First-principles data

Task: estimate the HSE06 result for CuAs2O6 (C2/c, No. 15).
Answer: theoretical direct gap E_g^dir 3.87 eV